r²SCAN+rVV10 with HSE06 band edges predicts that CaZn$_2$P$_2$(0001) (P-3m1) on a La$_2$O$_3$(0001) (P-3m1) substrate has a valence band offset of CaZn$_2$P$_2$ with respect to La$_2$O$_3$ of 3.24 eV and a conduction band offset of CaZn$_2$P$_2$ with respect to La$_2$O$_3$ of -0.54 eV.

r²SCAN+rVV10 with HSE06 band edges gives BeSe(110) (F-43m) on a MnO$_2$(100) (P4$_2$/mnm) substrate a valence band offset of BeSe with respect to MnO$_2$ of 0.99 eV and a conduction band offset of BeSe with respect to MnO$_2$ of 2.55 eV.

r²SCAN+rVV10 with HSE06 band edges gives Pnma GeS(100) on C2/m MgV2O6(10-1) a valence band offset of GeS with respect to MgV$_2$O$_6$ of 3.10 eV and a conduction band offset of GeS with respect to MgV$_2$O$_6$ of 0.80 eV.

r²SCAN+rVV10 predicts that I-42d AgInSe2(110) on I-42d CdSnAs2(110) (remark: not checked against measurements) has a valence band offset of AgInSe$_2$ with respect to CdSnAs$_2$ of -0.30 eV and a conduction band offset of AgInSe$_2$ with respect to CdSnAs$_2$ of 0.04 eV.

r²SCAN+rVV10 with HSE06 band edges gives Li$_3$NbO$_4$(100) (I-43m) on a PbTiO$_3$(210) (P4mm) substrate a valence band offset of Li$_3$NbO$_4$ with respect to PbTiO$_3$ of -1.72 eV and a conduction band offset of Li$_3$NbO$_4$ with respect to PbTiO$_3$ of 0.91 eV.

r²SCAN+rVV10 with HSE06 band edges predicts that Fm-3m CaF2(111) on Pnma TlAgTe(001) has a valence band offset of CaF$_2$ with respect to TlAgTe of -5.32 eV and a conduction band offset of CaF$_2$ with respect to TlAgTe of 3.29 eV.

r²SCAN+rVV10 with HSE06 band edges predicts that CuInSe$_2$(101) (I-42d) on a ZnGeAs$_2$(101) (I-42d) substrate, coincidence cell 2 (remark: this method missed its lab check) has a valence band offset of CuInSe$_2$ with respect to ZnGeAs$_2$ of -0.59 eV and a conduction band offset of CuInSe$_2$ with respect to ZnGeAs$_2$ of -0.87 eV.

r²SCAN+rVV10 with HSE06 band edges predicts that BaTiO$_3$(100) (P4mm) on a SnF$_4$(001) (I4/mmm) substrate has a valence band offset of BaTiO$_3$ with respect to SnF$_4$ of 4.35 eV and a conduction band offset of BaTiO$_3$ with respect to SnF$_4$ of 2.09 eV.

r²SCAN+rVV10 with HSE06 band edges predicts that SmSI(0001) (R-3m) on a BeO(10-10) (P6$_3$mc) substrate (remark: 4f levels left out) has a valence band offset of SmSI with respect to BeO of 1.89 eV and a conduction band offset of SmSI with respect to BeO of -4.53 eV.

r²SCAN+rVV10 with HSE06 band edges predicts that CaTe(100) (Fm-3m) on a Ta$_2$O$_5$(111) (C2/c) substrate has a valence band offset of CaTe with respect to Ta$_2$O$_5$ of 3.53 eV and a conduction band offset of CaTe with respect to Ta$_2$O$_5$ of 0.87 eV.

r²SCAN+rVV10 predicts that I-42d CuInTe2(103) on I-42d AgAlTe2(103), fit 2 (remark: not checked against measurements) has a valence band offset of CuInTe$_2$ with respect to AgAlTe$_2$ of 0.56 eV and a conduction band offset of CuInTe$_2$ with respect to AgAlTe$_2$ of -0.73 eV.

r²SCAN+rVV10 with HSE06 band edges predicts that B$_6$P(01-12) (R-3m) on a V$_2$O$_5$(001) (P2$_1$/m) substrate has a valence band offset of B$_6$P with respect to V$_2$O$_5$ of 0.39 eV and a conduction band offset of B$_6$P with respect to V$_2$O$_5$ of 0.76 eV.

r²SCAN+rVV10 with dielectric-dependent hybrid r²SCAN band edges gives AlInP$_2$(112) (P-4m2) [zincblende (110)] on an AlInAs$_2$(112) (P-4m2) [zincblende (110)] substrate, coincidence cell 2 (remark: not checked against measurements) a valence band offset of AlInP$_2$ with respect to AlInAs$_2$ of -0.55 eV and a conduction band offset of AlInP$_2$ with respect to AlInAs$_2$ of 0.23 eV.

r²SCAN+rVV10 with HSE06 band edges gives GaSe(0001) (P6$_3$/mmc) on a NaTlO$_2$(10-11) (R-3m) substrate a valence band offset of GaSe with respect to NaTlO$_2$ of 0.49 eV and a conduction band offset of GaSe with respect to NaTlO$_2$ of 0.46 eV.

r²SCAN+rVV10 with dielectric-dependent hybrid r²SCAN band edges predicts that InAs(110) (F-43m) on an AgInSe$_2$(110) (I-42d) substrate (remark: not checked against measurements) has a valence band offset of InAs with respect to AgInSe$_2$ of 0.54 eV and a conduction band offset of InAs with respect to AgInSe$_2$ of -0.21 eV.

r²SCAN+rVV10 with HSE06 band edges gives Sc$_2$Te$_3$(001) (Fddd) on a Ba$_3$Nb$_2$O$_8$(01-12) (R-3m) substrate a valence band offset of Sc$_2$Te$_3$ with respect to Ba$_3$Nb$_2$O$_8$ of 3.96 eV and a conduction band offset of Sc$_2$Te$_3$ with respect to Ba$_3$Nb$_2$O$_8$ of -1.90 eV.